Computed values

With r2SCAN, we obtain for bismuth interstitial in amorphous WN (geometry-optimized from the largest cavities, site average) (remark: not checked against measurements; a learned potential made the glass; the glass settled further at some sites) a formation energy in the Bi-rich limit (bulk Bi reference) of 2.17 eV.
Calculations on one CH4 molecule in regular-density glassy SiO2 (structure created by bond switching) (guest in the most stable position of one cell, its centre 3.34 Å from the nearest atom of the empty glass, nearest guest–host pair H–O at 2.93 Å) with r2SCAN on r2SCAN+rVV10 geometries (remark: not checked against measurements; the glass is a bond-switching model) yield an E(host + dissolved gas) − E(host) − E(free gas) of -0.10 eV.
Calculations on a substitutional Co impurity at the Ti site (CoTi) in cubic TiN (Fm-3m) with r2SCAN (remark: not checked against measurements) yield a dissolution energy of Co with elemental bulk Co and Ti as reference states of 3.74 eV.
Calculations on a substitutional Mo impurity at the Si site (MoSi) in orthorhombic NiSi (Pnma) (rich conditions defined by equilibrium with the elemental solids or by vacancy formation energies falling to zero, other intermetallic or compound phases disregarded) with r2SCAN (remark: not checked against measurements) yield a heat of solution of bulk molybdenum at the Ni-rich limit of 1.95 eV and a heat of solution of bulk molybdenum at the Si-rich limit of 2.89 eV.
With RPBE on r2SCAN geometries, we obtain for a substitutional Au impurity at the Ti site (AuTi) in tetragonal AlTiN2 (I4_1/amd) (chemically ordered alloy) (remark: not checked against measurements) a dissolution energy of Au with elemental bulk Au and Ti as reference states of 7.70 eV.
Calculations on Ta on Cu's site in CuAl2 (I4/mcm) with RPBE on r2SCAN geometries (remark: not checked against measurements) yield a dissolution energy of Ta with elemental bulk Ta and Cu as reference states of 1.81 eV.
Calculations on a substitutional Mn impurity at the Ta site (MnTa) in trigonal Ta2N (P-31m) with r2SCAN (remark: not checked against measurements) yield a dissolution energy of Mn with elemental bulk Mn and Ta as reference states of 1.22 eV.
Calculations on an Al interstitial (Al_i) in cubic WN (Pm-3m) with r2SCAN (remark: not checked against measurements) yield an Al defect formation energy (reference: elemental bulk Al) of -1.82 eV.
With rev-vdW-DF2 on r2SCAN+rVV10 geometries, we obtain for one HCl molecule in porous low-k organosilicate glass (SiCOH) with two methyl groups per three Si atoms (simulated as Si27C18O45H54) (guest in the most stable position of one cell, its centre 3.08 Å from the nearest atom of the empty glass, nearest guest–host pair H–O at 1.89 Å) (remark: not checked against measurements; the glass is a bond-switching model) an E(host + dissolved gas) − E(host) − E(free gas) of -0.43 eV.
Calculations on an extra La atom in fluorosilicate glass (SiOF) with 7% F (charge +2, Fermi level at mid-gap, mean over cells' lowest sites) with r2SCAN (remark: not checked against measurements; the glass is a bond-switching model) yield a formation energy in the La-rich limit (bulk La reference) of -0.41 eV and an E_sol vs. isolated La atom of -4.34 eV.
Calculations on a substitutional Zn impurity at the Si site (ZnSi) in tetragonal MoSi2 (I4/mmm) with optB86b-vdW on r2SCAN geometries (remark: not checked against measurements; may not be converged with the cell's size) yield a dissolution energy of Zn with elemental bulk Zn and Si as reference states of 0.88 eV.
With RPBE on r2SCAN geometries, we obtain for Cu on Ta's site in Ta (Im-3m) (remark: not checked against measurements) a Cu defect formation energy (reference: elemental bulk Cu) of 0.61 eV.